Calculations on AgCuHgSnS4 [I-4] with PET-OMAD-S (machine-learned potential) yield an elastic modulus C44 of 22.78 GPa, a ν_H of 0.386, a polycrystalline longitudinal elastic wave velocity v_l of 3.859 km s⁻¹, a polycrystalline shear wave velocity of 1.662 km s⁻¹ and a Debye temperature derived from elastic moduli of 198.6 K. With MS-PBEl, we obtain for Zr3Co2Cu3 [P-62m, hexagonal] (-2.25% uniaxial strain along [0001], other dimensions held) a N(E) within ~0.2 eV of E_F of 0.831 states/eV per atom. With DFT-PBEsol, we obtain for TaMnCoRh [I-4m2, tetragonal] a polycrystalline longitudinal elastic wave velocity v_l of 5.311 km s⁻¹, a polycrystalline shear wave velocity of 2.834 km s⁻¹ and a Debye temperature derived from elastic moduli of 400.5 K. With SevenNet-0 (machine-learned potential), we obtain for Y4PdO7 [C2/m, monoclinic] an atomic volume of 13.7 A^3/atom.